First-principles data

Compound, Space group, Functional, Result
BaScAs2O8, "C2/m, #12", DFT (r2SCAN), abs(C_Q) for Sc 5.83 MHz; highest zero-field quadrupole resonance frequency of the Sc nuclei 1.24 MHz; EFG V_zz (As) 4.89 ×10²¹ V/m²; asymmetry parameter of the electric field gradient at As 0.99; abs(C_Q) for As 36.7 MHz; highest zero-field quadrupole resonance frequency of the As nuclei 21.1 MHz
LaRuIn, C2/m, DFT (r2SCAN), abs(C_Q) for Ru 185 MHz; highest zero-field quadrupole resonance frequency of the Ru nuclei 51.5 MHz; EFG V_zz (In) 16.0 ×10²¹ V/m²; asymmetry parameter of the electric field gradient at In 0.52; abs(C_Q) for In 300 MHz; highest zero-field quadrupole resonance frequency of the In nuclei 48.8 MHz
LiK3Rb4Br8, "R-3m, #166", r2SCAN+rVV10, abs(C_Q) for Li 0.0095 MHz; highest zero-field quadrupole resonance frequency of the Li nuclei 0.0048 MHz
CrNaCs2O4, "P21, #4", r2SCAN+U, abs(C_Q) for Cr 33.7 MHz; highest zero-field quadrupole resonance frequency of the Cr nuclei 17.2 MHz